{"formula": "Sc4HfTiNb2Ge4", "sg": "I-42m", "xc": "optB88-vdW", "remark": "doubtful: it includes the strain energy of another functional's geometry", "energy of mixing from Sc2TiNbGe2 and Sc2HfNbGe2 in the P-4m2 structure [meV/atom]": 4.769}